Simulation summary

Calculations on interstitial molecular N$_2$ in amorphous indium zinc oxide (In:Zn = 2:1) (relative to N$_2$ gas with E$_F$ at the conduction band minimum, for a void-adjacent site whose q = 0 configuration is N$_2$ bound end-on to Zn at 2.43 Å, distal N not metal-bound) with HISS (remark: a learned potential made the glass; not checked against measurements; without dispersion; one site in one model) yield an E$_{form}$, charge state 0 of 1.84 eV.

Calculations on a single N-for-O substitution in an amorphous oxide with cation composition In:Ga:Zn = 2:2:1 (site: O, original bonds: In 2.10/2.11/2.16/2.65 Å, Fermi level: CBM, reference states: ½N$_2$ and ½O$_2$) with HISS (remark: a learned potential made the glass; not checked against measurements, and a related check on crystals missed; one site in one model) yield an E$_{form}$, charge state +1 of 6.33 eV and an E$_{form}$, charge state -1 of 3.22 eV.

With rev-vdW-DF2, we obtain for SiH3 adsorbed on Si-terminated NbSi2(10-12) (remark: this method missed its lab check) a ΔE$_{form}$ (ref. SiH$_4$(g) and H$_2$(g)) of -0.91 eV.

Calculations on SiHCl on Ni-terminated δ-Ni$_2$Si(100), indexed with b < a < c with r²SCAN+rVV10//rev-vdW-DF2 (remark: the same calculation in rev-vdW-DF2 missed its lab check) yield a ΔE$_f$ (vs. SiH$_4$(g), HCl(g), H$_2$(g)) of -2.37 eV.

With optB88-vdW//rev-vdW-DF2, we obtain for CoCl(ads) on (Co,Si)-terminated CoSi(100) (Si precoverage = 15.4 atoms/nm²) (periodic surface cell of 1.56 square nanometres) (remark: the same calculation in rev-vdW-DF2 missed its lab check on clean surfaces; the surface itself rearranges; the layer rearranges into a higher form than its reference, and a lower one may exist; an adsorbed state may be short-lived; the layer is metastable) a formation energy referenced to solid Co and gas-phase HCl and H$_2$ of -1.35 eV.

Calculations on an O vacancy with two H inside, in amorphous InZnO (cation ratio In:Zn = 1:3) (mean over sites, E$_F$ = E$_{CBM}$, vs. ½O$_2$ and ½H$_2$) with DD-PBE0 (remark: a learned potential made the glass; not checked against measurements) yield an E$_{form}$, charge state +2 of 2.74 eV and an E$_{form}$, charge state 0 of 3.72 eV.

With DD-PBE0, we obtain for a single Cl-for-O substitution in an amorphous oxide with cation composition In:Ga:Zn = 4:2:3 (mean over sites, E$_F$ = E$_{CBM}$, vs. ½Cl$_2$ and ½O$_2$) (remark: a learned potential made the glass; not checked against measurements; some of its traps are shallow in r2SCAN, and may ionise in a larger cell) an E$_{form}$, charge state -1 of 3.24 eV.

Calculations on adsorbed CHC(C)O on Cu(111) with rev-vdW-DF2 (remark: this method missed its lab check) yield a ΔE$_f$ (vs. CH$_4$(g), H$_2$O(g), H$_2$(g)) of 6.98 eV.

Calculations on CH$_3$N(CH$_2$)CH$_3$ adsorbed on the Al/Co-terminated CoAl(110) surface with rev-vdW-DF2 (remark: this method missed its lab check) yield a ΔE$_f$ (vs. CH$_4$(g), NH$_3$(g), H$_2$(g)) of 1.99 eV.

With RPBE//rev-vdW-DF2, we obtain for Ti(CH3)2Cp adsorbed on Si-terminated TiSi(210) (axes b < c < a) (remark: the same calculation in rev-vdW-DF2 missed its lab check) a formation energy referenced to solid Ti and gas-phase CH$_4$ and H$_2$ of 6.99 eV.

Calculations on the SiBrCl–TiSi$_2$(131) adsorption system (Strukturbericht C54 substrate, Si/Ti termination, Miller indices in the a < b < c setting) with r²SCAN+rVV10//rev-vdW-DF2 (remark: the same calculation in rev-vdW-DF2 missed its lab check; some starts fell apart, so it may be short-lived) yield a formation energy ΔE$_f$ with respect to gaseous HCl, SiH$_4$, HBr and H$_2$ of -3.91 eV.

Calculations on an O$_2$ molecule at an interstitial site in amorphous InGaZnO with an In:Ga:Zn ratio of 1:4:1 (at the edge of a void, where it stays an S = 1 O$_2$ molecule at net charge 0, neither O attached to a metal, electron chemical potential at the CBM, O$_2$ gas reservoir) with HISS (remark: a learned potential made the glass; not checked against measurements, and a related check on crystals missed; without dispersion; one site in one model) yield an E$_{form}$, charge state 0 of 0.45 eV, an E$_{form}$, charge state -1 of -0.14 eV and an E$_{form}$, charge state -2 of -0.85 eV.